First-principles data

Crystal & Space group & Theory & Result \\
\hline
rubidium hexafluoridobromate(V) (RbBrF$_6$) & R-3m, #166 & DFT-r2SCAN & ΔH$_f$ -1.57 eV/atom \\
intermetallic V$_3$Sn & Cmcm, #63 & DFT-r2SCAN & magnetic moment 0.00 μB/atom \\
ordered KTe$_{0.5}$Se$_{1.5}$ & Pnma, #62 & r²SCAN+rVV10 & ΔH$_f$ -0.77 eV/atom \\
NaBa2NH2 & P-3m1 & r²SCAN+rVV10 & volume per atom 21.1 Å3/atom \\